First-principles data

crystal; symmetry; method; theoretical band gap [eV]
MgPd4Te; Amm2; HSE; 0.0
CsNbNiSe3; P2_1/m; r2SCAN+rVV10; 0.0
Ba4N2HCl; R-3m; HSE; 1.9
SrNi(PO4)2; C2/m; r2SCAN+U; 0.9
InAlSb2; R3m; GW (G0W0@r2SCAN); 1.3
NiPd8Au2; P-1; HSE; 0.0
P4O6S; P21/c; HSE; 4.6
C10H10N4O3; C2; r2SCAN+rVV10; 2.6